Simulation summary

[r2SCAN] CeRuRh (space group #74), (100) slab: surface energy = 1.46 J/m2
[r2SCAN] ScHf2B6 (space group #191): magnetic moment = 0.00 μB/atom